Computed values

## monoclinic SiPH₆Br (Cm)
r2SCAN+D4 results
crystal density: 1.78 g cm⁻³
E_hull (compound itself excluded from the hull): 11 meV/atom

## tetragonal ordered Ba₀.₅Sr₀.₅RuO₃ (P4/mmm)
r2SCAN meta-GGA results
crystal density: 6.89 g cm⁻³
E_hull (compound itself excluded from the hull): 28 meV/atom
total DOS at the Fermi energy: 0.24 per eV per atom